At the r2SCAN level, the (100) surface of HfZn16Cd15SiTe31 [Cm] shows a surface formation energy of 0.28 J/m2.
According to HSE06, CaZr2O5 [Cmcm] has an optical permittivity ε_opt of 3.52, a lowest Γ-point optical vibrational wavenumber of 89 cm⁻¹ and a frequency of the highest optical mode at the Γ point (LO–TO splitting included) of 807 cm⁻¹.